Calculated properties

Within PET-MAD corrected by r2SCAN, by classical dynamics, B₅O₃N₃ (Ama2) (temperature: 1600) is found to have a mean linear thermal expansion coefficient from 300 to 1600 K by molecular dynamics with a DFT-corrected potential of 26.7 10⁻⁶/K.